{"formula": "atomic Rh adsorbed on Al/Rh-terminated RhAl(110) precovered with 11.9 Al per nm²", "case": "supercell area of 1.01 nm²", "xc": "optB88-vdW//rev-vdW-DF2", "remark": "the same calculation in rev-vdW-DF2 missed its lab check on clean surfaces", "E_form relative to bulk Rh [eV]": -2.08, "adsorption energy penalty vs. the clean surface (positive = weaker binding) [eV]": -3.01}
{"formula": "pristine TiN(100)", "case": "C atom (bonded to O and Co, and to Ti of the surface; one of 2 alike) of intact adsorbed CoCp(CO)2, θ = 0.86 nm⁻²", "xc": "r²SCAN on r²SCAN+rVV10 geometries", "remark": "partly dissociated, with a bond stretched by over 18%", "Q_Bader of C (ground state) [e]": 0.75, "Bader charge of C with the core hole (hole charge included) [e]": 0.07, "core-hole-induced increase in the adsorbate's Bader electron count (overestimates CT)": 0.88}
{"formula": "OH(ads) → H(ads) + O(ads) on Mo₃Si(110) (Si termination) with 17.7 Si nm⁻² preadsorbed", "case": "supercell area of 1.35 nm²", "xc": "harmonic transition-state theory on RPBE//rev-vdW-DF2", "remark": "the surface itself rearranges; the layer rearranges into a lower form than its reference; the search may have missed a lower arrangement of the layer; the barrier may be too low, as DFT didn't follow the whole path", "log10 of the site-normalized backward rate constant in s⁻¹ at unit coverages, 300 °C": 0.5}
{"formula": "Ge_2O≡Ge dangling bond near the Ge(001)/GeO₂ interface", "case": "0.9 Å into the Ge from interface 1, total charge 0, reaction: Ge• + H2 → Ge-H + H", "xc": "HISS", "remark": "one path at one site in one model; not checked against measurements", "asymptotic reaction energy (separated reactants to separated products) [eV]": 1.45}
{"formula": "aluminium nitride", "case": "Ni_Al, defect conc. 1E20/cm3, q = -1, 2 unpaired e⁻, directional avg., excl. free-carrier scattering", "xc": "r²SCAN + T-matrix and Boltzmann transport", "remark": "this method missed its lab check on dopants that give free carriers; the defect's scattering is probably a little low; leaves out scattering by the defect's spin or reorientation", "lattice thermal conductivity at 300 K with a boundary scattering length of 20 nm [W/(m·K)]": 28.5, "lattice thermal conductivity at 300 K with a boundary scattering length of 100 nm [W/(m·K)]": 57.1, "lattice thermal conductivity at 300 K with a boundary scattering length of 1000 nm [W/(m·K)]": 87.1}
{"formula": "Al3 Pd2", "sg": "P3̄m1", "case": "self-supporting film (orientation (101̄0), thickness 3 nm), 25 atomic planes, both outermost planes Al, [0001] transport at 300 K", "xc": "PBEsol + non-self-consistent spin-orbit coupling on rescaled r²SCAN geometries", "remark": "not checked against measurements", "ballistic conductance per unit width [G₀/nm]": 13.1, "ballistic conductance per unit cross-sectional area [×10¹⁵ S/m²]": 0.340, "ballistic conductance per unit area normalised by its bulk value": 0.756, "CRTA conductivity divided by the bulk value at identical τ": 0.708}
{"formula": "zinc-blende carborundum", "case": "Ga_C, charge state +1, 2 unpaired electrons, free-carrier scattering neglected", "xc": "HSE06 (partly with r²SCAN force constants) + T-matrix and Boltzmann transport", "remark": "the same calculation in r2SCAN missed its lab check on dopants that give free carriers; the defect's scattering is probably a little low; leaves out scattering by the defect's spin or reorientation; may not be converged in the phonon mesh; rough, as its electronic state depends on the k-points", "defect concentration for a 10% reduction in lattice thermal conductivity at 300 K [per cm³]": 1.1e+18, "defect concentration for a 50% reduction in lattice thermal conductivity at 300 K [per cm³]": 2.9e+19}
{"formula": "the gas-phase protolysis SiH(CH3)2(OCH3) + CH3OH → SiH(CH3)(OCH3)2 + CH4", "xc": "PBE0-D3(BJ)//ωB97X-D3(BJ)", "remark": "the same calculation in ωB97M-V missed its lab check on activation energies", "singlet TS enthalpy relative to isolated reactants (T = 298 K) [kJ mol⁻¹]": 145.7}
{"formula": "zinc-blende AlAs", "sg": "F-43m", "case": "vacancy of As next to interstitial H, charge 0, C2v symmetry, local vibrational mode: the highest of 7, an asymmetric Al-H-Al stretch", "xc": "r²SCAN", "remark": "the cell may be too small; may depend on the cell's size and k-points; rough, as the stretch pulls hard on its neighbours", "ω_harm [1/cm]": 1099, "harmonic vibrational frequency of the deuterated defect (H → D) [1/cm]": 783}
{"formula": "Al3 Ir1", "sg": "P6₃/mmc", "case": "unsupported Ø 0.46 nm nanowire with [101̄0] axial orientation, made, wire stoichiometry Al₆Ir₂, 8 atoms in the 1D unit cell, temperature 300 K, axial current flow", "xc": "RPBE on rescaled r²SCAN geometries", "remark": "not checked against measurements; partly reconstructed from the ideal cut", "ballistic quantum conductance at ΔEF = -0.2 eV [G₀]": 1.63, "ballistic quantum conductance at ΔEF = -0.1 eV [G₀]": 1.68, "ballistic quantum conductance at ΔEF = +0.1 eV [G₀]": 3.02, "ballistic quantum conductance at ΔEF = +0.2 eV [G₀]": 3.35}
{"formula": "aqueous Si(OH)F₂-OSiH₃ + HF reaction (Si–O cleavage, SiO₂ cluster model)", "case": "4 additional explicit H₂O, etchant at 1 mol L⁻¹, associative reaction path", "xc": "PBE0-D3(BJ)/SMD//B3LYP-D4", "remark": "this method missed its lab check", "activation free energy at 25 °C (largest rise from the reactants or any earlier minimum) [kJ mol⁻¹]": 41.6, "common logarithm of the transition-state theory (TST) rate per bond per second in 1 molar etchant at 25 °C": 5.5}
{"formula": "reaction Rh(Me-amd)(CO)2* → Rh(Me-amd)(CO)* + CO* on Rh(111) precovered with 1.9 Me-amd per nm²", "case": "1.57 nm² cell, Me-amd: N,N'-dimethylacetamidinate", "xc": "RPBE//rev-vdW-DF2", "remark": "the top lies below the separated reactants or products", "activation energy from the adsorbed reactant [eV]": -0.63, "ETS relative to the gas-phase reactant [eV]": -0.64}
{"formula": "non-crystalline In-Ga oxide of metal composition In:Ga = 1:2", "case": "O atom (bonded to 2 In and 1 Ga; 3.69 Å from the defect) at interstitial H (charge +1; as a hydroxyl; nearest metals Ga at 2.6 Å, Ga at 2.6 Å, Ga at 2.7 Å, Ga at 3.1 Å and In at 3.3 Å)", "xc": "HSE06 on r²SCAN geometries", "remark": "such values missed their lab check; a learned potential made the glass; includes a lasting rearrangement of the glass", "¹⁷O C_Q [MHz]": 6.49}
{"formula": "hydroxylated monoclinic ZrO2(-111), with 4.5 bridging OH per nm²", "case": "Zr atom (in C7H11NZr; bonded to N and 5 C, and to 3 O of the surface) of the adsorbed product of the step O-H* + O-Zr(C5H5)(NMe2)2* → (O)2Zr(C5H5)(NMe2)* + HNMe2 (earlier: ZrCp(NMe2)3 binds at O-H and loses NMe2 as HNMe2), coverage 0.75 per nm²", "xc": "PBEsol ΔSCF on r²SCAN+rVV10 geometries", "remark": "not checked against measurements; the product may have lower forms; less sure for a transition metal in a compound", "Zr 3d5/2 core-level binding-energy shift relative to Zr bonded to 3 N and 5 C in gaseous ZrCp(NMe2)3 [eV]": 0.14}
{"formula": "a shorted capacitor of tetragonal (P4mm) PbZr0.5Ti0.5O3 (001) between Cu(001) electrodes", "case": "16 cation planes thick, ending in (Zr,Ti)O2 below and PbO above, ordered alloy, fcc Cu strained to fit the film, single domain, polarized away from the top interface", "xc": "r²SCAN+rVV10", "remark": "not checked against measurements; an interface reacted", "out-of-plane polarisation P⊥ (film-centre structure, zero field) [μC/cm²]": 80.9, "electric displacement field (D) at the film midplane [μC/cm²]": 79.8, "out-of-plane strain at the film center relative to bulk with the same in-plane lattice parameters [%]": -0.3}
{"formula": "Cl_O defect in a-Ga-Zn-O (Ga/Zn = 1/2)", "case": "O site, d(Ga–O) = 1.86, 1.88 Å and d(Zn–O) = 1.96 Å in the defect-free cell", "xc": "HSE06 (relaxed in HSE06)", "remark": "a learned potential made the glass; not checked against measurements; one site in one model; includes a lasting rearrangement of the glass", "V_O filling energy per ½Cl₂ (charge 0 vacant, +1 occupied, εF at the CBM, negative if energy is released) [eV]": -1.70, "V_O filling energy per ½Cl₂ (charge +2 vacant, +1 occupied, εF at the CBM, negative if energy is released) [eV]": -2.79}